Simulation summary

## RhNiSi3Ge (Pm, monoclinic)
DFT-PBEsol results
remark: doubtful: the average over energy may be far from the value at the Fermi level itself, and can even change the other way
average DOS within approximately ±0.4 eV of the Fermi level: 0.258 states/eV per atom

## Ni12AlP3 (P4/mmm, tetragonal), +0.8% biaxial strain in the (100) plane
HISS results
average DOS within approximately ±0.4 eV of the Fermi level: 0.357 states/eV per atom
strain energy Es: 1.327 meV atom⁻¹
mean biaxial stress (tension positive): 2.489 GPa

## Sc4GeSe3 (Cmmm, orthorhombic)
DFT-PBEsol results
average DOS within approximately ±0.4 eV of the Fermi level: 0.413 states/eV per atom
relative energy vs. I4/mmm ordering: 6.455 meV atom⁻¹

## AlGaNAs (Pmm2, orthorhombic), Pmm2 order with 22% unlike pairs
DFT-r2SCAN results
average DOS within approximately ±0.4 eV of the Fermi level: 0.126 states/eV per atom
ΔE relative to the Pmm2 ordered structure (44% unlike pairs): 2.235 meV atom⁻¹

## YSb2 (P4/nmm)
DFT-r2SCAN results
average DOS within approximately ±0.4 eV of the Fermi level: 0.534 states/eV per atom

## ordered Ba0.25Sr0.75AuSn (C2/m, monoclinic)
vdW-DF2 results
average DOS within approximately ±0.4 eV of the Fermi level: 0.707 states/eV per atom

## Zr5Se6Te4 (P-3m1)
HISS results
average DOS within approximately ±0.4 eV of the Fermi level: 0.142 states/eV per atom

## CrMoSi2C4 (P3m1)
DFT-r2SCAN results
average DOS within approximately ±0.4 eV of the Fermi level: 0.224 states/eV per atom
spin polarization P close to the Fermi level: 8.30 %
largest atomic spin magnetic moment: 2.184 μ_B